Task: estimate the the study of doping limits (r²SCAN+rVV10, against HSE06's band edges) result for ThCu2Ba2Te5 (C2/m).
Answer: VBM-referenced Fermi energy at the hole-doping limit -0.18 eV and depth of the n-type pinning level below the bottom of the conduction band -0.097 eV

Task: estimate the r²SCAN+U result for NaCuZr2F11 (P-1) (remark: the magnetic order is undecided).
Answer: magnetization M 0.07 μ_B/atom

Task: estimate the DFT (PBEsol) result for In2Pt2Sc (P-3m1).
Answer: ρ_calc 11.22 g/cc, energy relative to competing phases 2 meV atom⁻¹ and Fermi-level density of states 0.29 per eV per atom

Task: estimate the DD-RSH-CAM with spin-orbit coupling result for CuPt-ordered Ga0.5Al0.5As.
Answer: calculated energy gap 1.82 eV

Task: estimate the DFT (r2SCAN) result for Al5Mn2Sc (I4/mmm).
Answer: atomic volume 15.5 A^3/atom

Q: What does r²SCAN+U give for CdCu2O4 (I41/a)?
A: The compression modulus is 149 GPa.

Q: What does DFT (r2SCAN) give for SnZnSrSe4 (Ama2)?
A: The atomic volume is 28.6 A^3/atom.

Task: estimate the r²SCAN+U result for V3BO6 (Pnma).
Answer: formation enthalpy -2.58 eV per atom

Q: What does DFT (r2SCAN) give for D019 PtCo3?
A: The degree of elongation of the equilibrium particle shape is 1.02, the degree of flatness of the equilibrium particle shape is 1, the area fraction of the dominant facet family in the Wulff shape is 40 %, the area-weighted mean surface energy from the Wulff construction is 2.23 J/m2, the 5 nm particle formation energy is 0.093 eV per atom and the particle sphericity from the Wulff construction is 0.95.

Task: estimate the DFT (r2SCAN) result for FeSr4O6 (010) (C2/c).
Answer: IP 2.68 eV

Q: What does RPA, on RPBE's structures give for Co3MnB4 (111) (Pm) (sites: 1)?
A: The ΔE_H* (RPA) is -0.59 eV.

Q: What does hybrid DFT (HSE06) give for V16TiZr7O56 (R-3)?
A: The calculated energy gap is 3.93 eV.

Task: estimate the B3LYP result for ordered In0.0625Ga1.9375O3 (R3).
Answer: magnetization M 0.00 μ_B/atom

Q: What does r²SCAN+rVV10, for its lowest face give for Cd2Mg6O (Fm-3m)?
A: The surface energy is 0.80 J/m2 and the work function Φ is 4.02 eV.

Task: estimate the r²SCAN+rVV10 result for Tl2Ba3O (Cmcm).
Answer: magnetization M 0.00 μ_B/atom

Q: What does DFT (r2SCAN) give for Ga8CoSm2 (P4/mmm)?
A: The atomic volume is 18.3 A^3/atom.

Q: What does DFT (r2SCAN) give for HfCu3Te4 (100) (P-43m)?
A: The O adsorption energy (r2SCAN) is 0.57 eV, the r²SCAN adsorption energy of CO is -1.34 eV and the r2SCAN adsorption energy of O relative to that of CO is 1.92 eV.

Q: What does DFT (r2SCAN) give for Co4La3Si4 (310) (I-43m)?
A: The work function is 3.31 eV.

Q: What does DFT (r2SCAN) give for Sr6YRhB6O18 (R-3)?
A: The rigidity modulus is 48 GPa and the E is 123 GPa.

Task: estimate the DFT (r2SCAN) result for CoGeO3 (C2/c).
Answer: formation enthalpy -1.54 eV per atom

Q: What does rev-vdW-DF2 give for BiSbTe3 (R3m)?
A: The atomic volume is 34.2 A^3/atom.

Task: estimate the DFT (r2SCAN) result for Sc3PdSi3 (Pnma).
Answer: formation enthalpy -0.95 eV per atom

Task: estimate the DFT (r2SCAN) result for the (121) surface of NbNi4 (I4/m) (no spin).
Answer: work function 4.79 eV

Q: What does DFT (r2SCAN) give for B8 magnesium telluride?
A: The r2SCAN high-frequency relative permittivity is 7.60.

Q: What does r²SCANh give for a neutral sulfur vacancy in wurtzite-stannite copper cadmium germanium sulfide (Pmn21)?
A: The change in total supercell magnetisation on introducing a vacancy is 0.00 μ_B.

Task: estimate the DFT (r2SCAN) result for SnZn5La2 (Cmcm).
Answer: rigidity modulus 43 GPa and E 108 GPa

Task: estimate the DFT (r2SCAN) result for SnIn2Y (111) (P4/mmm).
Answer: surface energy 0.55 J/m2

Task: estimate the DFT (r2SCAN) result for ordered CdTe0.8Se0.2 (Imm2).
Answer: r2SCAN high-frequency relative permittivity 7.36

Task: estimate the DFT (r2SCAN) result for ZnPd2 (I4/mmm).
Answer: calculated energy gap 0.00 eV

Task: estimate the DFT (r2SCAN) result for ordered Mg0.75Cd0.25O (Pmn21).
Answer: atomic volume 12.8 A^3/atom

Q: What does r²SCAN+rVV10 give for CClF3 (CFC-13) (Cmc21)?
A: The atomic volume is 15.2 A^3/atom.

Task: estimate the an optimally tuned hybrid (PBE-based) result for Na3Sr3GaP4 (P63mc).
Answer: optimally tuned short-range exact-exchange fraction 25.4 % and ⟨r²⟩ − ⟨r⟩² of the Wannier function used for tuning 3.28 Å²